Calculated properties

- L10 NiFe (P4/mmm), +1.5% biaxial strain in the (110) plane: HSE (remark: doubtful: it relaxed to a cell whose proportions differ from the given one's by over 8%) lowest optical phonon frequency at Γ (imaginary shown as negative) 202.0 cm^-1
- Y5AlN6 (Cmmm), on the lattice of Sc5AlN6: r²SCAN lowest optical phonon frequency at Γ (imaginary shown as negative) -295.8 cm^-1
- monoclinic Y₂S₃ (C2/m): HSE lowest optical phonon frequency at Γ (imaginary shown as negative) 84.17 cm^-1
- orthorhombic YSI (Pmmn): r²SCAN+D3(BJ) lowest optical phonon frequency at Γ (imaginary shown as negative) 41.81 cm^-1
- trigonal InGa₇Se₆S₂ (P3m1): PET-OMAD-S+D3(BJ) (machine-learned potential) lowest optical phonon frequency at Γ (imaginary shown as negative) 16.58 cm^-1
- rhombohedral ordered Zr₀.₅Hf₀.₅C (R3m): GGA-PBEsol lowest optical phonon frequency at Γ (imaginary shown as negative) 54.37 cm^-1
- CaLa2Zn (P4/mmm), +0.8% biaxial strain in the (100) plane: PET-OMat-S (machine-learned potential) lowest optical phonon frequency at Γ (imaginary shown as negative) 71.10 cm^-1
- rhombohedral NaGaIn₂Br₆ (R-3): r²SCAN lowest optical phonon frequency at Γ (imaginary shown as negative) 36.20 cm^-1, average ε∞ 4.200, polarization-averaged long-wavelength refractive index 2.049
- tetragonal MgSe (P4₂/mnm), +1.6% biaxial strain in the (100) plane: r²SCAN+D3(BJ) lowest optical phonon frequency at Γ (imaginary shown as negative) 33.36 cm^-1, average ε∞ 4.162, polarization-averaged long-wavelength refractive index 2.040; vs experiment: unstrained MgSe (phase not stated): refractive index 2.48 (at 589 nm); unstrained MgSe (rock-salt, Fm-3m): electronic permittivity 5.95
- cubic Ra₂ZrSnO₆ (Fm-3m), +2% biaxial strain in the (001) plane, other dimensions held: GGA-PBEsol lowest optical phonon frequency at Γ (imaginary shown as negative) 83.43 cm^-1, average ε∞ 4.852, polarization-averaged long-wavelength refractive index 2.203, birefringence (ne − no) -0.001
- MgSnSe3 (R-3): PET-OMat-S (machine-learned potential) lowest optical phonon frequency at Γ (imaginary shown as negative) 58.45 cm^-1
- trigonal RbMgSbCl₆ (P312): PET-OMat-S (machine-learned potential) lowest optical phonon frequency at Γ (imaginary shown as negative) 36.85 cm^-1
- Hf4N (Pm-3m): GGA-PBEsol lowest optical phonon frequency at Γ (imaginary shown as negative) 120.5 cm^-1
- wurtzite-stannite MgCu₂SiSe₄: GGA-PBEsol lowest optical phonon frequency at Γ (imaginary shown as negative) 40.87 cm^-1
- tetragonal CuPO₂ (I-42d): MACE-MPA-0 (machine-learned potential) lowest optical phonon frequency at Γ (imaginary shown as negative) -605.8 cm^-1
- tetragonal Ir₃In₂Al (P4/mmm): GGA-PBEsol lowest optical phonon frequency at Γ (imaginary shown as negative) 63.06 cm^-1